Task: estimate the r2SCAN meta-GGA result for LaPtZn [Pnma].
Answer: cell volume per atom 21.4 Å³/atom

Q: What does r2SCAN meta-GGA give for Zr₃Be₄H [Imm2]?
A: The cell volume per atom is 13.4 Å³/atom.